Simulation summary

| Crystal | Space group | System | Method | Remark | Result |
|---|---|---|---|---|---|
| pristine Rh(111) slab | - | loss peak (mostly the antisymmetric deformation of CH3 bonded to N) in the infrared difference spectrum (after less before, reacting groups only, field normal to the surface, 20 cm-1 line width) of the step NMe2* + H* → HNMe2 (earlier: HNMe2 dissociates at a bond to H), 1.0 nm² per periodic cell | r²SCAN+rVV10 | not checked against measurements; the product may have lower forms | infrared intensity lost (per cell, as that of one line of the same height) 4.0 km/mol |
| amorphous Ga2O3 | - | O atom (bonded to 4 Ga; to 3 Ga without the defect; 2.88 Å from the defect) at an O vacancy holding two H (charge +2; as one H on metal and a hydroxyl; the missing O was bonded to 3 Ga; nearest metals Ga at 1.8 Å, Ga at 1.8 Å, Ga at 2.3 Å, Ga at 2.9 Å and Ga at 3.3 Å) | LAK on r²SCAN geometries | such values missed their lab check; a learned potential made the glass | quadrupole coupling C_Q of ¹⁷O -3.16 MHz |
| In-Ga-Zn oxide (amorphous, 4:1:1 metal atomic ratio) | - | O atom (bonded to 3 In and 1 Ga at 1.88 to 2.63 Å), sample 5, generated by quenching, no defect introduced | LAK on r²SCAN geometries | such values missed their lab check; a learned potential made the glass | quadrupole coupling C_Q of ¹⁷O 4.11 MHz |
| an extra Na atom in amorphous TiB2 | - | relaxed from the largest voids, mean over sites | RPBE on r²SCAN geometries | not checked against measurements; a learned potential made the glass; an estimate, as the glass settled further at some sites; the glass settled further at some sites | solution energy (against bulk Na) 1.43 eV |
| atomic Cl adsorbed on Al/Co-terminated CoAl(110) precovered with 5.5 C2H5 per nm² | - | 0.91 nm² cell | optB88-vdW//rev-vdW-DF2 | the same calculation in rev-vdW-DF2 missed its lab check on clean surfaces; the layer rearranges into a higher form than its reference, and a lower one may exist; the search may have missed a lower arrangement of the layer | adsorption energy (negative if bound) -3.51 eV; change in adsorption energy from the clean surface (positive if weaker) 0.24 eV |
| substitutional Ge on the Ta site in amorphous Ir45Ta55 | - | sample mean, one value per site | r²SCAN | not checked against measurements; a learned potential made the glass; some hops end in hardly any well; only 2 sites gave a value; sites were chosen for an easy hop of the host's atom | barrier to hop into a neighbouring Ta vacancy 0.31 eV |
| In-Ga-Zn oxide (amorphous, 1:1:4 metal atomic ratio) | - | In atom (neighbours O at 2.06, 2.08 and 2.08 Å; nearest metal In at 3.27 Å; 2.82 Å from the defect) with the most spin in its sphere at an O vacancy holding one H (charge 0; as H on metal; the missing O was bonded to 1 Ga and 2 Zn; nearest metals Ga at 1.9 Å, Zn at 2.0 Å, Zn at 2.3 Å, In at 2.8 Å and Zn at 3.5 Å) | r²SCAN | not checked against measurements; a learned potential made the glass; it may ionize in a larger cell; this method's Ga and In couplings were 30 to 70% too small in two measured radicals; the isotropic part lacks core polarization; this form is never the stable one in HSE06 | isotropic ¹¹⁵In hyperfine coupling 4731 MHz; principal ¹¹⁵In hyperfine value (smallest in size) 4642 MHz; principal ¹¹⁵In hyperfine value (middle in size) 4645 MHz; principal ¹¹⁵In hyperfine value (largest in size) 4907 MHz |
| the reaction Ni(CH2CHCH2)(Cp)* → Ni(CH2CHCH2)* + (Cp)* on Ni-terminated δ-Ni2Si(100) (axes b < a < c) precovered with 22.9 Ni per nm² | - | 1.05 nm² cell | r²SCAN+rVV10//rev-vdW-DF2 | the same calculation in rev-vdW-DF2 missed its lab check on clean surfaces' barriers; may include the slab's own magnetism; the program warned about an electronic state; it binds differently on the clean surface | energy of the transition state less that on the clean surface, both relative to the gas -0.62 eV |
| α-cristobalite SiO2(101) with 4.9 Q3 silanols (single Si-OH) per nm² | - | reaction O-H* + CoCl2(tmeda) → O-CoCl(tmeda)* + HCl (first ligand exchange; tmeda = tetramethylethylenediamine), in-plane supercell area 1.63 nm² | r²SCAN+rVV10 | this method missed its lab check on barriers; the saddle may be that of another motion | activation barrier (from the adsorbed state) 1.05 eV; transition-state energy (relative to the separated reactants) -0.21 eV; reverse barrier (from the adsorbed products) 0.07 eV; overall barrier (largest rise from any state to a later one, desorption included) 1.20 eV |
| amorphous In-Ga oxide (In:Ga = 3:1) | - | O atom (bonded to 2 In and 1 Ga; to 2 In and 2 Ga without the defect; 1.54 Å from the defect) at interstitial H (charge -1; as a hydroxyl; nearest metals Ga at 2.3 Å, In at 2.4 Å, Ga at 2.6 Å, In at 2.6 Å and In at 3.4 Å) | r²SCAN | not checked against measurements; a learned potential made the glass; it may ionize in a larger cell; metals trap two of the electrons, and in HSE06 such forms are almost never as stable as charge +1; without the cell's charged background, about 0.2 eV higher per unit of positive charge; with the core hole its sign may differ | initial-state O 1s binding-energy shift (relative to its element's mean in the defect-free film) -0.38 eV; initial-state O 1s binding-energy shift (relative to the same atom without the defect) -0.16 eV |
| amorphous oxide of Ga and Zn in the atomic ratio 1:1 | - | Ga atom (bonded to 4 O; 3.96 Å from the defect) at interstitial H (charge -1; as H on metal; nearest metals Zn at 1.6 Å, Zn at 2.2 Å, Zn at 2.4 Å, Zn at 2.8 Å and Ga at 2.8 Å) | HSE06 on r²SCAN geometries | such values missed their lab check; a learned potential made the glass; usually not the lowest form at this charge; includes a lasting rearrangement of the glass; the sign means little, as η is near 1 | quadrupole coupling C_Q of ⁷¹Ga 20.3 MHz |
| pristine tantalum (110) substrate | - | N atom (bonded to 5 Ta of the surface) of reacted NO (split into N (on Ta) and O (on Ta)), surface coverage 0.81 nm⁻² | r²SCAN+rVV10 | other products may be lower | shortest bond length N-Ta (to the surface) 2.01 Å; longest bond length N-Ta (to the surface) 2.41 Å; height above the adsorbate-free surface's top heavy atom 0.2 Å |
| amorphous MgAl2O4 | - | one Ne atom, at one cell's bottleneck, in a ring of 5 Al and 5 O atoms, centred 1.16 Å from the nearest atom of the undisturbed glass, closest contact Ne to Al 2.15 Å | r²SCAN on r²SCAN+rVV10 geometries | not checked against measurements; a learned potential made the glass; bonds of the glass change | barrier to permeation (highest point of the easiest path through the glass, relative to the free gas) 2.97 eV; barrier to diffusion (highest point of the easiest path through the glass, relative to the lowest site) 2.45 eV |
| cubic SrTiO3 | - | substitutional Ir impurity at the Sr site | DD-RSH-CAM | - | distance from the Ir atom to its nearest neighbour, O (charge 0) 1.96 Å; displacement of the Ir atom from the lattice site (charge 0) 1.53 Å; distance from the Ir atom to its nearest neighbour, O (charge -1) 2.06 Å; displacement of the Ir atom from the lattice site (charge -1) 1.65 Å |
| polar Pca2₁ phase of HfO2 with 3.12 cat.% Al and H on 1.56% of anion sites | - | zero stress, one Hf31AlO63H special quasirandom structure (SQS) | LDA | not checked against measurements | Hill bulk modulus 231 GPa; Hill shear modulus 117 GPa |
| GaP | F-43m | Si_P at the P core of the 90° Shockley partial dislocation, Burgers vector 1/6⟨112⟩, line along ⟨110⟩, glide plane (111), core structure: glide set, with the double-period reconstruction, one defect per 15.4 Å of line | r²SCAN | this method missed its lab check in Si; includes the potential of a charged line, which depends on the cell | binding energy to the dislocation (positive if they attract, Fermi level 0.45 eV above the valence band) 1.22 eV; binding energy to the dislocation (positive if they attract, Fermi level 1.15 eV above the valence band) 1.22 eV |